WC run on AlCu4Ga3O8 (C2/m) (remark: doubtful: it includes the strain energy of another functional's geometry) finished: E_mix (ref. CuAlO2 and CuGaO2, both P63/mmc) = 5.967 meV atom⁻¹